Simulation summary

Calculations on OH adsorbate on Mo₃Si(110), Si-terminated with rev-vdW-DF2 (remark: this method missed its lab check) yield a ΔE_form (ref. H₂O(g) and H₂(g)) of -0.79 eV. With r²SCAN+rVV10, we obtain for a short-circuited Pt(111)/wurtzite Al₀.₆₇Sc₀.₃₃N(0001)/Pt(111) capacitor (8 cation planes thick, ordered alloy with zigzag chains of the rarer cation, at -1% biaxial strain, fcc Pt strained to fit the film, abrupt single-domain model, at the interface that the polarization points away from) (remark: not checked against measurements) a vertical distance between the outermost film cations and the electrode's surface plane of 2.60 Å, a corrugation of the electrode plane nearest the film of 0.42 Å, an areal charge density σ of the nearer electrode half from Bader analysis of 0.71 e/nm², a ⟨q_Bader⟩ of the film's outermost N atoms of -1.81 e and a maximum height of the film's N atoms above its outermost cation plane of 0.51 Å.